First-principles data

In6GaN7 (space group Imm2), neutral O interstitial, 28-atom cell, from the pure elements by r2SCAN → formation energy 0.36 eV
LaRhP (space group I4₁md, No. 109) by PET-MAD-S 1.6 (machine-learned potential) → volume 20.7 Å³ per atom